Computed values

InSbSSe2 (P3m1) by HSE06+D3(BJ) -> onset of strong absorption (10 per μm) 1.929 eV, reflectance at 589 nm 45.67 %, refractive index at 589 nm 4.979, extinction coefficient at 589 nm 0.954, refractive index at 193 nm 1.044, extinction coefficient at 193 nm 1.924
CuF$_3$ (C2/m, No. 12), +4.5% shear strain between [010] and [001] by SOGGA11-X (remark: doubtful: the result may have an error that comes from the set-up or the analysis) -> onset of strong absorption (10 per μm) 6.601 eV, reflectance at 589 nm 5.614 %, refractive index at 589 nm 1.621, refractive index at 193 nm 2.232, extinction coefficient at 193 nm 0.006
SnPbMg$_2$Se$_2$Te$_2$ (P3m1, No. 156), -3% biaxial strain in the (0001) plane by SCAN -> onset of strong absorption (10 per μm) 2.271 eV, reflectance at 589 nm 34.68 %, refractive index at 589 nm 3.853, extinction coefficient at 589 nm 0.205, refractive index at 193 nm 1.725, extinction coefficient at 193 nm 1.681
LiBaAgHfS4 (P-42c) by DFT (PBEsol) -> onset of strong absorption (10 per μm) 2.521 eV, reflectance at 589 nm 24.17 %, refractive index at 589 nm 2.929, extinction coefficient at 589 nm 0.112, refractive index at 193 nm 1.932, extinction coefficient at 193 nm 1.514